Calculated properties

Task: estimate the HSE06 ΔSCF on r2SCAN+rVV10 geometries result for an F atom (bonded to B, and to Hf of the surface) of intact adsorbed BF3 on aminated monoclinic HfO₂(001) slab with 3.8 NH₂ and 3.8 OH per nm², both in bridge sites (coverage 0.95 per nm²) (remark: not checked against measurements; the surface is metastable, as it has a lower form).
Answer: core-level F 1s binding-energy shift (relative to F bonded to B in gaseous BF3) -4.42 eV

Task: estimate the PBEsol on r2SCAN geometries result for Mn migration by the vacancy mechanism in V2N [P-31m] (on V's site, paired with a vacancy of V) (remark: not checked against measurements).
Answer: solute-vacancy binding energy (positive if they attract) 0.29 eV

Q: What does r2SCAN+rVV10 give for HCl-adsorbed Cu₂O(111) (surface density 2.4 HCl nm⁻², no preadsorbed species) (1.24 nm² cell) (remark: a rebuilt layer, which a real surface needn't reach; from a provisional projection)?
A: The mean H-O ICOHP (added H bonded to 1 O) is -9.21 eV and the mean H-O bond order ICOBI (added H bonded to 1 O) is 0.77.

Q: What does transition-state theory on PBEsol with r2SCAN+rVV10's prefactor give for an isolated Co atom adsorbed on Ta(110) covered by two pseudomorphic Mo overlayers (remark: not checked against measurements; the added element's arrangement is assumed)?
A: The rate per path of hopping in the easiest direction (25 °C) is 28000 s⁻¹, the rate per path of hopping in the easiest direction (100 °C) is 1.1e+06 s⁻¹, the rate per path of hopping in the easiest direction (250 °C) is 6.8e+07 s⁻¹ and the rate per path of hopping in the easiest direction (400 °C) is 6.8e+08 s⁻¹.

Task: estimate the optB88-vdW on rev-vdW-DF2 geometries result for an ordered monolayer of the carboxylic acid C19H38O2 (R-COOH → RCOO* + H*, R = octadecyl, H* on a surface anion) on bare SnO₂(110) in the rutile structure (remark: not checked against measurements; sensitive to the slab's thickness; a small difference, which magnifies errors; at one density or more, not every molecule is bonded to the surface; at one density or more, protons moved, so the layer isn't quite the equation's product).
Answer: reaction energy per added molecule (on going from 3.11 to 4.66 per nm², negative if favourable) -3.1 eV

Q: What does DD-PBE0 on HSE06 geometries give for Zr on Al's site next to interstitial H in wurtzite AlN [P63mc] (charge -1, spin 1/2, about Cs symmetry, nucleus: Al with 4 N at 1.83 to 1.91 Å, 5.31 Å from the atom with the most spin) (remark: the isotropic part lacks core polarization)?
A: The isotropic ²⁷Al hyperfine coupling a is 19.3 MHz and the axial ²⁷Al hyperfine coupling b (A∥ = a + 2b) is 0.94 MHz.

Task: estimate the LAK on r2SCAN geometries result for an O atom (bonded to 2 In and 2 Zn; 2.88 Å from the defect) at interstitial H (charge -1; as H on metal; nearest metals Zn at 1.7 Å, Zn at 1.8 Å, In at 2.9 Å, Zn at 3.0 Å and Zn at 3.2 Å) in amorphous indium-zinc oxide (1:2 In:Zn) (remark: such values missed their lab check; a learned potential made the glass; usually not the lowest form at this charge).
Answer: quadrupole coupling C_Q of ¹⁷O 2.47 MHz

Q: What does G0W0@ωB97X-D3(BJ)//ωB97X-D3(BJ) give for gaseous Ta(NtBu)Br (name: bromo(tert-butylimido)tantalum) (remark: not checked against measurements; a ground state's spin is unsure; spin-contaminated)?
A: The binding energy of occupied level 13 (counted from the highest, with levels of like energy grouped) is 22.9 eV, the binding energy of occupied level 14 (counted from the highest, with levels of like energy grouped) is 23.6 eV and the binding energy of occupied level 15 (counted from the highest, with levels of like energy grouped) is 26.7 eV.

Q: What does HSE06 give for interstitial H near the interface of SiO2 on 4H-SiC(1-100) (1.7 Å into the amorphous SiO2 from interface 1, bonded to 1 O at charge +1, bonded to 1 O at charge -1) (remark: one site in one model; its rebonding leaves an atom further out short of a bond; involves a charge that breaks a bond of the interface's own; the H stays a proton, with its electrons on the stack's own atoms)?
A: The net spin moment (charge state -1) is 0.00 μB, the length of the H atom's shortest bond, to O (charge state -1) is 0.963 Å and the intrinsic atomic orbital (IAO) charge of the H atom (charge state -1) is 0.39 e.

Q: What does PBE0-D3(BJ)/SMD//B3LYP-D4 with 12 explicit outer waters give for the reaction [Mn(C₃H₃O₄)(H₂O)₄]⁺(aq) ⇌ [Mn(C₃H₂O₄)(H₂O)₄](aq) + H⁺(aq) (ligand, in any protonation state: malonate) (remark: the same calculation in ωB97M-V/SMD missed its lab check; the method's mean absolute error on like measurements is 2.2 log units)?
A: The pKa at 25 °C is 1.2.

Q: What does HSE06 give for a Bi_Si center in sinoite (Si₂N₂O) (charge -2, spin 1/2, about C1 symmetry, nucleus: O with 2 Si at 1.61 to 1.66 Å, 5.27 Å from the atom with the most spin) (remark: this charge is never the stable one)?
A: The isotropic ¹⁷O hyperfine coupling a is -4.84 MHz, the axial ¹⁷O hyperfine coupling b (A∥ = a + 2b) is -1.10 MHz, the quadrupole coupling eQVzz/h of ¹⁷O is -4.90 MHz, the field-gradient asymmetry η is 0.18, the net spin on the atom (in its Voronoi cell) is 0.008 electrons and the net s spin on the atom (in its PAW sphere) is 0.001 electrons.

Q: What does transition-state theory on rev-vdW-DF2//r2SCAN+rVV10 give for the etch step (*Ge)SiF3 + H2O(g) → *GeH + SiF3(OH)(g) (H2O breaking the last Si-Ge back bond) on H-Ge(111) surface with each top Ge atom singly terminated (1.25 nm² cell) (remark: r2SCAN+rVV10 missed its lab check on barriers)?
A: The log10 of the rate of crossing the barrier in s⁻¹ (from the gas at 1 Torr, per free site, 25 °C) is -15.4, the log10 of the rate of crossing the barrier in s⁻¹ (from the gas at 1 Torr, per free site, 250 °C) is -7.8, the log10 of the rate of crossing the barrier in s⁻¹ (from the gas at 1 Torr, per free site, 600 °C) is -3.6 and the log10 of the rate constant of crossing the barrier in s⁻¹ (from the adsorbed state, 25 °C) is -8.1.

Task: estimate the RPBE on rescaled r2SCAN geometries result for a free-standing (010) slab, 1.45 nm thick, of PtSi [Pnma, orthorhombic] (8 atomic layers, 300 K, current along [001]) (remark: not checked against measurements).
Answer: ballistic conductance per width 6.35 G₀/nm, ballistic conductance per cross-sectional area 0.337 ×10¹⁵ S/m², ratio to the bulk's ballistic conductance per area 0.877 and ratio to the bulk's conductivity (at the same constant relaxation time) 0.517

Q: What does RPBE give for Al occupying Si sites at the coincidence-lattice interface of tetragonal WSi₂(110) against N-terminated TiN(111) (one solute atom per 0.71 nm², matched at 4:9 surface cells, rotated by 0.2°, TiN strained by 1.2% and 0.4%) (remark: the same calculation in r2SCAN missed its lab check; an idealized interface, with no sites tried inside the TiN; the fracture surfaces are metastable)?
A: The Rice-Wang change in the work of separation per solute atom (negative if embrittling) (solute on the WSi2 fracture surface) is 0.37 eV.

Task: estimate the RPBE//rev-vdW-DF2 result for the reaction SiH3CH3* → SiH2CH3* + H* on Ni-terminated δ-Ni2Si(100) (axes b < a < c) precovered with 7.6 CH3 per nm² (1.05 nm² cell) (remark: the layer rearranges into a higher form than its reference, and a lower one may exist; the search may have missed a lower arrangement of the layer; getting through the layer probably has a higher barrier; it binds differently on the clean surface).
Answer: energy of the transition state less that on the clean surface, both relative to the gas 2.58 eV

Q: What does PBEsol on HSE06 geometries give for an Ag_Si center in 4H-SiC (4H polytype, charge -2, spin 1/2, on the hexagonal site of Si, about C1 symmetry, nucleus: Ag with 4 C at 2.14 to 2.16 Å, part of the defect, 2.15 Å from the atom with the most spin)?
A: The net spin on the atom (in its Voronoi cell) is 0.187 electrons.

Q: What does PBEsol on HSE06 geometries give for Ni on Ti's site in rutile TiO2 [P42/mnm] (charge +2, spin 1, about Cs symmetry, nucleus: Ti with 6 O at 1.81 to 2.20 Å, 2.2 Å from the atom with the most spin) (remark: a lower, rearranged state exists; the ground state is unsure; not a gapped ground state in this method)?
A: The net spin on the atom (in its Voronoi cell) is -0.026 electrons.

Task: estimate the HISS + transition-state theory with a kT/h prefactor result for a silicon dangling bond back-bonded to three oxygen atoms near the interface of SiO₂ with Si₀.₇₅Ge₀.₂₅(110) coherently strained to Si (4.3 Å into the amorphous SiO2 from interface 2, total charge 0, reaction: Si-H + H2O → Si-OH + H2) (remark: one path at one site in one model; may include a change elsewhere in the stack; not checked against measurements).
Answer: log10 of the zero-point-corrected forward rate per second (at 125 °C) 2.2, log10 of the zero-point-corrected forward rate per second (at 400 °C) 6.8, log10 of the zero-point-corrected reverse rate per second (at 125 °C) -16.5 and log10 of the zero-point-corrected reverse rate per second (at 400 °C) -4.3

Task: estimate the HSE06 result for N_O-Hf_Si in alpha-quartz SiO₂ (charge +1, spin 1, about C1 symmetry, nucleus: Hf with 5 O at 1.88 to 2.86 Å and 1 N at 2.33 Å, part of the defect, 2.33 Å from the atom with the most spin) (remark: the isotropic part lacks core polarization).
Answer: principal ¹⁷⁷Hf hyperfine value (smallest in size) -20.8 MHz, principal ¹⁷⁷Hf hyperfine value (middle in size) -20.9 MHz and principal ¹⁷⁷Hf hyperfine value (largest in size) -22.2 MHz

Q: What does transition-state theory with Eckart tunneling on CCSD(T)//ωB97X-D3(BJ) give for the gas-phase reaction IrCl(CO)₃ + HI → IrI(CO)₃ + HCl (remark: the same calculation in ωB97M-V missed its lab check on rates; its basis overbinds saddles with such heavy atoms, so the barrier is probably too low)?
A: The log10 of the rate constant in cm³ molecule⁻¹ s⁻¹ (100 °C, high-pressure limit) is -16.9, the log10 of the rate constant in cm³ molecule⁻¹ s⁻¹ (200 °C, high-pressure limit) is -16.2, the log10 of the rate constant in cm³ molecule⁻¹ s⁻¹ (300 °C, high-pressure limit) is -15.7 and the log10 of the rate constant in cm³ molecule⁻¹ s⁻¹ (400 °C, high-pressure limit) is -15.3.

Q: What does ωB97X-D3(BJ) give for gaseous VCl3(NiPr2)⁻ (triplet, anion of: trichloro(diisopropylamido)vanadium)?
A: The zero-point energy is 5.418 eV.

Task: estimate the ωB97M-V//ωB97X-D3(BJ) result for the gas-phase abstraction MoH2(EtCp)2 + OH → MoH2(cyclo[C(CH2CH2)CHCHCHCH])(EtCp) + H2O (remark: this method missed its lab check on activation energies).
Answer: activation enthalpy at 298 K (from separated reactants, doublet path) 4.9 kJ/mol

Task: estimate the ωB97M-V/SMD//B3LYP-D4 result for the aqueous oxidation of the Si-H bond of Si(GeH3)3-H (a cluster model of SiGe) by ClO⁻ (3 further explicit waters, etchant at 1 mol/L, multistep oxidation) (remark: this method missed its lab check).
Answer: Gibbs energy of the reactant complex relative to the separated reactants (25 °C) 29.7 kJ/mol, Gibbs energy of the first transition state relative to the separated reactants (Si-O forms, 25 °C) 47.2 kJ/mol, Gibbs energy of the intermediate relative to the separated reactants (adduct, 25 °C) 44.6 kJ/mol, Gibbs energy of the second transition state relative to the separated reactants (H-O forms, Si-H breaks and O-Cl breaks, 25 °C) 100.2 kJ/mol and Gibbs energy of the product complex relative to the separated reactants (25 °C) -361.0 kJ/mol

Task: estimate the PBEsol result for an individual Ag atom on the (0001) surface of Mg (remark: the same calculation in r2SCAN+rVV10 missed its lab check on metal adatoms).
Answer: adsorption energy from the free atom (negative if bound) -2.446 eV

Q: What does r2SCAN+rVV10//rev-vdW-DF2 give for the loss of one H atom from adsorbed H₂O to the Ir(211) surface, leaving OH* and H*, at an oxygen precoverage of 9.1 atoms per nm² (1.09 nm² cell) (remark: the same calculation in rev-vdW-DF2 missed its lab check on clean surfaces' barriers; the layer has a lower arrangement that the search missed; the search may have missed a lower arrangement of the layer)?
A: The activation barrier from the adsorbed reactant is 1.46 eV, the energy of the transition state relative to the gas-phase reactant is 0.12 eV and the energy of the transition state less that on the clean surface, both relative to the gas is 0.33 eV.

Q: What does LAK on r2SCAN geometries give for an O atom (bonded to 1 In and 2 Ga; 2.72 Å from the defect) at an O vacancy holding two H (charge 0; as two H on metals; the missing O was bonded to 2 In and 1 Ga; nearest metals Ga at 1.7 Å, In at 2.2 Å, In at 2.2 Å, In at 3.6 Å and Ga at 3.7 Å) in amorphous In-Ga oxide (In:Ga = 1:1) (remark: such values missed their lab check; a learned potential made the glass)?
A: The quadrupole coupling C_Q of ¹⁷O is 4.34 MHz.

Q: What does HSE06 give for interstitial H in amorphous In-Sn-Zn oxide (In:Sn:Zn = 1:1:1) (mean over 5 sites with 1 In + 1 Sn around the site, Fermi level at the conduction band minimum, against ½H2) (remark: a learned potential made the glass; not checked against measurements)?
A: The formation energy (charge -1, counting only the hydride at -1) is 1.56 eV.

Task: estimate the RPBE result for interstitial nitrogen at the (011) twin boundary in NiSi (MnP structure type) (one solute atom per 0.66 nm²) (remark: not checked against measurements).
Answer: segregation energy from an interstitial site in bulk NiSi (negative if bound) (most stable site) -0.42 eV

Task: estimate the optB88-vdW//rev-vdW-DF2 result for the reaction Ru(acac)3* → Ru(acac)2* + acac* on Al-terminated RuAl(100) precovered with 22.3 Ru per nm² (1.61 nm² cell, acac: acetylacetonate) (remark: the same calculation in rev-vdW-DF2 missed its lab check on clean surfaces' barriers; the barrier may be too high, as the path starts above the reactants' lowest state; the search may have missed a lower arrangement of the layer; the clean surface's value is doubtful; only an estimate, as no saddle converged; it binds differently on the clean surface).
Answer: energy of the transition state less that on the clean surface, both relative to the gas -3.43 eV

Task: estimate the LAK with a full core hole on r2SCAN geometries result for an O atom (neighbours Zn at 2.00 Å (which has 4 O), Zn at 2.00 Å (3 O), Zn at 2.14 Å (4 O), In at 2.22 Å (6 O); 3.25 Å from the defect) at an O vacancy (charge 0; the missing O was bonded to 4 Zn; nearest metals Zn at 1.6 Å, Zn at 1.8 Å, Zn at 1.8 Å, Zn at 2.2 Å and Zn at 2.7 Å) in amorphous indium-zinc oxide (1:5 In:Zn) (remark: such values missed their lab check; a learned potential made the glass; it may ionize in a larger cell).
Answer: shift of the onset of the O K-edge absorption (relative to the same atom without the defect) -0.08 eV and shift of the centroid of the O K-edge absorption (relative to the same atom without the defect) 0.11 eV

Q: What does rev-vdW-DF2 give for CH₃CH₂O on Ru(0001) with 0.6 p-cymene nm⁻² preadsorbed (1.59 nm² cell, cymene: p-cymene) (remark: this method missed its lab check on clean surfaces; the clean surface's cell may differ in width)?
A: The change in adsorption energy from the clean surface (positive if weaker) is 0.09 eV.

Task: estimate the r2SCAN result for the recoil ejection of Cl from the surface of amorphous Al₂O₃ bearing OH, reconstructed and then loaded with 0.9 HCl per square nanometre (kick along the outward normal to the Cl atom, which has 1 Cl-Al bond to the surface and lies 0.34 Å below the highest atom, 1.11 nm² cell at 0 K) (remark: not checked against measurements; a learned potential made the glass).
Answer: frozen-atom removal energy (to take neutral Cl far away with every atom frozen) 5.52 eV